(101)-oriented α-cristobalite SiO2 with a single-silanol surface concentration of 4.9 × 10¹⁴ cm⁻², surface O atom (bonded to Si, and to Hf of the adsorbate; 0.3 Å below the adsorbate-free surface's top heavy atom) beside the adsorbed product of the step O-H* + Hf(NEt2)4 → O-Hf(NEt2)3* + HNEt2, coverage 0.61 per nm² by r2SCAN+rVV10 (remark: the product may have lower forms) => bond distance R(O–Si) 1.59 angstrom, O(surface)-Hf(adsorbate) bond distance 1.99 angstrom